How well do first-principles methods describe TcSi (P213)?

Lattice constant a
- measured: 4.755 Å (FeSi type)
- calculated, DFT (PBEsol): 4.728 Å
- calculated, DFT (r2SCAN): 4.745 Å

Density
- measured: 7.848 g/cm³ (X-ray)
- calculated, DFT (PBEsol): 7.916 g/cm³
- calculated, derived from the RPA on the volume (on r²SCAN's orbitals): 7.73 g/cm³
- calculated, revTPSS: 7.91 g/cm³
- calculated, DFT (r2SCAN): 7.84 g/cm³